TASK predicts that carbon substituting for silicon with added fluorine close to the interface of SiO2 with the (0001) and (000-1) faces of 4H-SiC (in the 4H-SiC, 0.8 Å away from interface 1 with SiO2, Si face (0001)) (remark: one site in one model; shallow levels aren't counted) has an equilibrium defect charge at E_F − E_V = 0, referenced to the 4H-SiC valence band of 1 e and a stable defect charge in the n-type limit (E_F = E_CBM) of 4H-SiC of 0.00 e. TASK predicts that the carbon interstitial (C_i) in the vicinity of the Al2O3–4H-SiC(0001) interface (depth 0.6 Å in the amorphous Al2O3 from interface 2 with the C-face (000-1) 4H-SiC, bonds to 1 C and 1 O when charged +2, to 1 Al, 1 C and 1 O when charged -4) (remark: one site in one model; shallow levels aren't counted; includes a wider rearrangement of the stack) has an equilibrium defect charge at E_F − E_V = 0, referenced to the 4H-SiC valence band of 0.00 e and a stable defect charge in the n-type limit (E_F = E_CBM) of 4H-SiC of -4 e.